First-principles data

## Li2NiP in P6_3/mmc
r2SCAN meta-GGA results
density: 3.38 g/cm^3
cohesive energy: 3.45 eV atom⁻¹
D(EF): 0.44 per eV per atom

## Gd(SeO3)Cl in Pnma
r2SCAN meta-GGA results
formation enthalpy: -2.2 eV atom⁻¹

## Zn3PtS4 in Pm-3m
r2SCAN meta-GGA results
total magnetic moment per atom: 0.0 Bohr magnetons per atom

## BaCu2GeS4 in I222
r2SCAN+rVV10 results
formation enthalpy: -0.9 eV atom⁻¹

## Rb2NaLuBr6 in I4/m
r2SCAN+rVV10 results
total magnetic moment per atom: 0.0 Bohr magnetons per atom

## PbCuF4 in I4/mcm
r2SCAN meta-GGA results
density: 6.53 g/cm^3
formation energy with respect to competing phases: -8 meV/atom
cohesive energy: 3.91 eV atom⁻¹

## SrMoSiN4 in I-4
DFT (PBE) results
average volume per atom: 17 Å3/atom

## Sr2Pd2Cd in Immm
r2SCAN meta-GGA results
modulus of elasticity in shear: 23 GPa
tensile modulus: 60 GPa

## Na5Sn6 in P1
r2SCAN meta-GGA results
total magnetic moment per atom: 0.0 Bohr magnetons per atom

## NaMn2P2 in P-3m1
r2SCAN meta-GGA results
site magnetic moment (max.): 3.57 μ_B
μ0M: 0.00 T
absolute value of the spin polarization at EF: 0.0 %
energy change from FM to the most stable non-FM ordering: -263 meV per magnetic atom

## Cs2Bi2ThSe6 in P-31m
r2SCAN+rVV10 results
total magnetic moment per atom: 0.0 Bohr magnetons per atom

## Sc2NiAl4Si3 in P-3m1
r2SCAN meta-GGA results
formation enthalpy: -0.4 eV atom⁻¹

## MgSiF6 in R-3
G₀W₀@r2SCAN, before the exciton results
calculated fundamental gap from G0W0 without electron–hole interaction: 13.69 eV

## BaZr(BO3)2 in R-3m
r2SCAN meta-GGA results
total magnetic moment per atom: 0.0 Bohr magnetons per atom

## Ca4BiBr5 in C2/m
r2SCAN+rVV10 results
formation enthalpy: -2.0 eV atom⁻¹

## NaY(CO3)2 in P222
r2SCAN meta-GGA results
total magnetic moment per atom: 0.0 Bohr magnetons per atom

## A15 Mo3Ge
r2SCAN meta-GGA results
bulk modulus K: 253 GPa

## CdPd2F6 in Pmn2_1
r2SCAN meta-GGA results
total magnetic moment per atom: 0.0 Bohr magnetons per atom

## ScNbAl2 in I4/mmm
DFT (PBE) results
density: 4.48 g/cm^3
formation energy with respect to competing phases: 46 meV/atom
cohesive energy: 4.85 eV atom⁻¹
D(EF): 0.57 per eV per atom

## EuAc3O4S2 in P3m1
r2SCAN meta-GGA results
formation enthalpy: -3.2 eV atom⁻¹

## MnPdAs in F-43m
DFT (PBE) results
site magnetic moment (max.): 3.85 μ_B
μ0M: 0.88 T
absolute value of the spin polarization at EF: 54 %
energy change from FM to the most stable non-FM ordering: 135 meV per magnetic atom

## molysite (FeCl3)
r2SCAN+rVV10 results
total magnetic moment per atom: 0.0 Bohr magnetons per atom

## BaCr2Cl6 in Cmcm
DFT (PBE) results
density: 3.20 g/cm^3
formation energy with respect to competing phases: 88 meV/atom
cohesive energy: 3.57 eV atom⁻¹
D(EF): 0.22 per eV per atom

## BiCd3I3 in R3m
r2SCAN+rVV10 results
total magnetic moment per atom: 0.0 Bohr magnetons per atom

## LaMnO3 in P2_1/c, double counting: following, kelvin: 600
PBEsol+DMFT at 600 K, paramagnetic results
Eg (DMFT, paramagnetic): 0.5 eV
maximum persistent local magnetic moment along one axis in the paramagnetic state (DMFT): 3.9 μ_B
largest instantaneous local magnetic moment along one axis from DMFT: 4.00 μ_B
expt.: LaMnO3 (Pnma): band gap = 1.1 eV (approximate, p-type)

## VSCl in P-3m1
r2SCAN+rVV10 results
remark: the magnetic order is undecided
total magnetic moment per atom: 0.7 Bohr magnetons per atom

## Mg3Ni2Cu3Sb3 in P3m1
r2SCAN meta-GGA results
bulk modulus K: 78 GPa

## LiPF6 in P312, start: r²SCAN
G₀W₀@r2SCAN results
G0W0-corrected r2SCAN minimum direct band gap: 14.18 eV
G₀W₀/r²SCAN gap difference Eg(direct) − Eg(fundamental): 0.21 eV

## RbSbO3 in Cmmm
QSGW results
calculated band gap: 3.4 eV

## Li3Ga in Pmma
r2SCAN meta-GGA results
total magnetic moment per atom: 0.0 Bohr magnetons per atom

## Cr2VO5 in C2/c
r2SCAN+U results
calculated Eg (direct): 0.65 eV

## KLaTiTcO6 in P1
r2SCAN meta-GGA results
total magnetic moment per atom: 0.0 Bohr magnetons per atom